PET-OMAD-S (machine-learned potential) run on WAlN2 (space group P3m1) (remark: without LO-TO splitting) finished: ω_max(Γ) = 930 cm^-1